formula  space group  system  functional  remark  result
D03 triiron aluminide  -  -  PBEsol  -  orbital contribution to the magnetic moment of the most magnetic element 0.054 Bohr magnetons
CrRh₃  Pm3̄m  +1% (001) biaxial strain  PBEsol  -  orbital contribution to the magnetic moment of the most magnetic element -0.002 Bohr magnetons; E_strain 3.632 meV/atom; half-trace of the in-plane stress tensor (compression negative) 4.512 GPa
Mg3MnO4  Pmmm  -  LDA  -  orbital contribution to the magnetic moment of the most magnetic element 0.002 Bohr magnetons; Poisson's ratio from the Hill-averaged bulk and shear moduli 0.242; longitudinal acoustic velocity (polycrystalline average) 8.629 km/s; polycrystalline shear wave velocity 5.035 km/s; Debye temperature derived from elastic moduli 790.5 K
Mn₃Ge  Pm3̄m  uniaxially strained by -3% along [001]  PBEsol  -  orbital contribution to the magnetic moment of the most magnetic element 0.016 Bohr magnetons; E_strain 1.629 meV/atom; uniaxial stress (+ tensile, − compressive) -1.400 GPa
BaCo₂Si  P6₃/mmc  -  r²SCAN  doubtful  orbital contribution to the magnetic moment of the most magnetic element 0.056 Bohr magnetons
Co3Ga  Pm-3m  -  WC  -  orbital contribution to the magnetic moment of the most magnetic element 0.097 Bohr magnetons
CoCu  P3̄m1  -  PBEsol  -  orbital contribution to the magnetic moment of the most magnetic element 0.073 Bohr magnetons; Poisson's ratio from the Hill-averaged bulk and shear moduli 0.318; longitudinal acoustic velocity (polycrystalline average) 5.726 km/s; polycrystalline shear wave velocity 2.958 km/s; Debye temperature derived from elastic moduli 445.5 K
LaCo  P6₃/mmc  +1% (0001) biaxial strain  PBEsol  -  orbital contribution to the magnetic moment of the most magnetic element 0.028 Bohr magnetons; E_strain 1.507 meV/atom; half-trace of the in-plane stress tensor (compression negative) 1.287 GPa
Mn₂FeSn₃  Cmmm  -  r²SCAN  doubtful: the run may have ended in a false, metastable or unconverged electronic or spin state  orbital contribution to the magnetic moment of the most magnetic element 0.022 Bohr magnetons
FeCo₃  P4/mmm  in the FeRu₃ lattice  r²SCAN  doubtful  orbital contribution to the magnetic moment of the most magnetic element 0.060 Bohr magnetons
Rh₅Co  P3̄m1  +1% (0001) biaxial strain  r²SCAN  doubtful  orbital contribution to the magnetic moment of the most magnetic element 0.107 Bohr magnetons; E_strain 4.630 meV/atom; half-trace of the in-plane stress tensor (compression negative) 5.331 GPa
inverse Heusler Fe2CoSi  F-43m  -  PBEsol  -  orbital contribution to the magnetic moment of the most magnetic element 0.030 Bohr magnetons
Fe₂CoPdNi₄  P4/mmm  -  LDA  -  orbital contribution to the magnetic moment of the most magnetic element 0.066 Bohr magnetons; Poisson's ratio from the Hill-averaged bulk and shear moduli 0.302; longitudinal acoustic velocity (polycrystalline average) 6.314 km/s; polycrystalline shear wave velocity 3.361 km/s; Debye temperature derived from elastic moduli 505.4 K
Cu3Au-type PtNi₃  -  -  PBEsol  -  orbital contribution to the magnetic moment of the most magnetic element 0.024 Bohr magnetons
CoNi₂Pd  P4/mmm  -  PBEsol  -  orbital contribution to the magnetic moment of the most magnetic element 0.078 Bohr magnetons
Zr₂FeCo  P4/mmm  -  PBEsol  -  orbital contribution to the magnetic moment of the most magnetic element 0.015 Bohr magnetons
Ti₃MoRu₃Co  P4mm  -  r²SCAN  doubtful  orbital contribution to the magnetic moment of the most magnetic element 0.057 Bohr magnetons
TiCrIrZn  F-43m  -1% uniaxial strain along [001]  PBEsol  -  orbital contribution to the magnetic moment of the most magnetic element 0.042 Bohr magnetons; E_strain 0.694 meV/atom; uniaxial stress (+ tensile, − compressive) -1.563 GPa
NbCo₃  I4/mmm  under 6 GPa pressure  PBEsol  -  orbital contribution to the magnetic moment of the most magnetic element 0.030 Bohr magnetons
VMnFeGa  F4̄3m  uniaxially strained by +2.4% along [111]  rVV10  -  orbital contribution to the magnetic moment of the most magnetic element 0.031 Bohr magnetons; E_strain 6.658 meV/atom; uniaxial stress (+ tensile, − compressive) 7.095 GPa
D03 Fe₃Ge  -  -  BEEF-vdW  -  orbital contribution to the magnetic moment of the most magnetic element 0.033 Bohr magnetons
FeNi₂Ga  P4/mmm  under 5 GPa pressure  PBEsol  -  orbital contribution to the magnetic moment of the most magnetic element 0.083 Bohr magnetons
MnFe₃Te₄  P4̄2m  -  r²SCAN  doubtful  orbital contribution to the magnetic moment of the most magnetic element 0.050 Bohr magnetons
SrMnP  P4/nmm  -  r²SCAN  doubtful  orbital contribution to the magnetic moment of the most magnetic element 0.020 Bohr magnetons